Simulation summary

Q: What does r2SCAN+rVV10 give for the B2Fe2La3N3(100) surface in No. 139 (thickness t = 5.5 Å)?
A: The workfunction is 2.91 eV.